Calculated properties

We ran HSE06 on DySbTe<sub>3</sub> (R3m) (remark: 4f levels left out) and found that its theoretical band gap E<sub>g</sub> is 0.98 eV.

We ran HSE06 on Sr5Al2F16 (Ccce) and found that its theoretical band gap E<sub>g</sub> is 9.38 eV.

We ran r2SCANh on AlTi2O5 (Cmcm) and found that its theoretical band gap E<sub>g</sub> is 0.95 eV.

We ran HSE06 on Ba<sub>2</sub>InSbO<sub>6</sub> (Fm-3m) and found that its theoretical band gap E<sub>g</sub> is 2.62 eV.